First-principles data

Q: What does RPBE//rev-vdW-DF2 give for TaO2 [I41/a] (remark: not checked against measurements)?
A: The harmonic enthalpy of formation at 298 K (from solid Ta and O2 gas at 1 bar) is -2.379 eV/atom.

Q: What does r2SCAN+rVV10//rev-vdW-DF2 give for cubic TiF3 (remark: not checked against measurements; open d shells are described poorly without a U)?
A: The harmonic enthalpy of formation at 298 K (from solid Ti and F2 gas at 1 bar) is -3.657 eV/atom.